formula	symmetry	case	method	remark	result
CsRbSb₂S₄	C2, no. 5	(100) slab, 7.9 Å thick	GGA-PBEsol	-	ionisation energy 4.05 eV
Hg4Se3S	Cm	-	Stillinger-Weber (force field)	-	VRH shear modulus G 20.00 GPa; Hill-averaged Young's modulus 53.56 GPa; highest zone-center phonon frequency of the computed cell 331.4 1/cm; alloy formation enthalpy from the P63mc parent compounds HgSe and HgS 3.558 meV atom⁻¹; ν_H 0.339; v_L (polycrystal) 3.176 km/s
GeO	-	As substituting for O in a sheet, 25% As	r²SCAN+SOC	-	theoretical E_gap (HOMO-LUMO) 0.000 eV
AgInSn	R3m	(11-20) surface, 8.4 Å film	r²SCAN	-	theoretical band gap 0.00 eV
Ga₄Al₄Se₇S	P3m1, no. 156	neutral aluminum vacancy defect (Vac_Al) (site 2 of 4), 48-atom cell, chemical potentials of the pure elements	HSE06+D3(BJ)	doubtful: it includes the strain energy of another functional's geometry	formation energy 3.10 eV
RhMnSe₄	P-1, no. 2	-	PBEsol+DMFT	-	theoretical band gap 0.00 eV
Hf₄W₂Al₅Sn	P2/m, no. 10	two solute atoms far from each other	HSE	-	DOS near E_F (about ±0.4 eV) 0.424 states/eV per atom
Y3CTe	Cmcm	(100) surface, 7.6 Å film	GGA-PBEsol	-	surface energy 1.28 J m⁻²
CsK₂CoO₂	I4/mmm, no. 139	rubidium atom occupying a cesium lattice site (Rb_Cs), 1-in-5 replacement	r²SCAN	-	lattice parameter a 5.267 Å; unit-cell edge length c 9.660 Å; average bond length at the dopant site (2 nearest neighbors) 3.085 Å; volumetric strain based on volume per atom -0.633 %
Fe2NiZnN	P4/mmm	-	SevenNet-0 (machine-learned potential)	-	VRH shear modulus G 34.83 GPa; Hill-averaged Young's modulus 97.85 GPa; elastic modulus C11 296.0 GPa; elastic modulus C12 124.2 GPa; elastic modulus C13 143.2 GPa; elastic modulus C33 176.9 GPa
Ta4SnC2As	P-6m2	(11-20) surface, 4.9 Å film	r²SCAN	-	surface energy 2.18 J m⁻²
NbTi₂Te₆	C2/m, no. 12	-	SevenNet-0 (machine-learned potential)	doubtful: it includes the strain energy of another functional's geometry	heat of formation -0.65 eV atom⁻¹
CdHg₂S₃	Cmc2₁, no. 36	-	v2-sregTM	doubtful: the gap is so narrow that the bands may be inverted	electron band mass 0.04 m_e
V2Te3	C2/m	-	BEEF-vdW	-	DOS near E_F (about ±0.2 eV) 0.632 states/eV per atom
MnNi3	I4/mmm	(100) surface, 7.0 Å film	GGA-PBEsol	-	net magnetic moment μ 1.27 μB/atom
YTi₂Co₃	P4/mmm, no. 123	scandium atom occupying a titanium lattice site (Sc_Ti), 1-in-8 replacement	SOGGA	doubtful: it includes the strain energy of another functional's geometry	substitution energy 1.15 eV